DFT results

At the LAK level, orthorhombic In2Ga3As5 (Imm2) shows a hole mass (harmonic mean over directions) of 0.095 m_e.
According to TPSS, monoclinic ZrTiAs2Se2 (C2/m) (remark: doubtful: it includes the strain energy of another functional's geometry) has a formation energy of -1.06 eV per atom.
According to DFT-r2SCAN, Zr5CdPb3 (P63/mcm) (-0.5% biaxial strain in the (0001) plane) has a density of states within about 0.4 eV of the Fermi level of 0.724 states/eV per atom, an energy relative to the unstrained cell of 0.964 meV/atom and a mean in-plane stress, positive in tension of -1.218 GPa.
According to DFT-HSE06, tetragonal Ru4AgGa5 (P4/mmm) has a density of states within about 0.2 eV of the Fermi level of 0.323 states/eV per atom.